{"formula": "Y5Ir4In", "sg": "P4/mmm", "xc": "DFT-r2SCAN", "density of states at the Fermi level with spin-orbit coupling [per eV per atom]": 0.36}
{"formula": "Y₃HfBi₅ intermetallic", "sg": "P6₃/mcm, #193", "xc": "r2SCAN+rVV10", "density of states at the Fermi level with spin-orbit coupling [per eV per atom]": 0.35}
{"formula": "cerium ruthenium tin hydride CeRuSnH₂", "sg": "P6₃/mmc, #194", "xc": "DFT-r2SCAN", "density of states at the Fermi level with spin-orbit coupling [per eV per atom]": 0.49}
{"formula": "La₅Ga₂Bi intermetallic", "sg": "I4/mcm, #140", "xc": "DFT-r2SCAN", "density of states at the Fermi level with spin-orbit coupling [per eV per atom]": 0.71}
{"formula": "rubidium tantalum telluride RbTaTe₃", "sg": "P6₃/mmc, #194", "xc": "r2SCAN+rVV10", "density of states at the Fermi level with spin-orbit coupling [per eV per atom]": 0.45}
{"formula": "potassium dysprosium osmium oxide K₃DyOs₂O₉", "sg": "P3̄m1, #164", "xc": "DFT-r2SCAN", "remark": "4f levels left out", "density of states at the Fermi level with spin-orbit coupling [per eV per atom]": 0.24}
{"formula": "beta-HfNi3", "sg": "P63/mmc", "xc": "DFT-r2SCAN", "density of states at the Fermi level with spin-orbit coupling [per eV per atom]": 0.23, "SOC-corrected cohesive energy [eV atom⁻¹]": 5.44}
{"formula": "BaPd₂Au₃ intermetallic", "sg": "P6/mmm, #191", "xc": "DFT-r2SCAN", "density of states at the Fermi level with spin-orbit coupling [per eV per atom]": 0.27}
{"formula": "CaPt₇Sb₂P₂", "sg": "I4/mmm, #139", "xc": "DFT-r2SCAN", "density of states at the Fermi level with spin-orbit coupling [per eV per atom]": 0.47}
{"formula": "NiSn₆Bi intermetallic", "sg": "C2/m, #12", "xc": "DFT-r2SCAN", "density of states at the Fermi level with spin-orbit coupling [per eV per atom]": 0.44}
{"formula": "TaCoNi₁₄ intermetallic", "sg": "Amm2, #38", "xc": "DFT-r2SCAN", "density of states at the Fermi level with spin-orbit coupling [per eV per atom]": 1.17, "SOC-corrected cohesive energy [eV atom⁻¹]": 4.76}
{"formula": "hafnium titanium aluminum nitride HfTi₂AlN", "sg": "Cmcm, #63", "xc": "DFT-r2SCAN", "density of states at the Fermi level with spin-orbit coupling [per eV per atom]": 0.46, "SOC-corrected cohesive energy [eV atom⁻¹]": 5.82}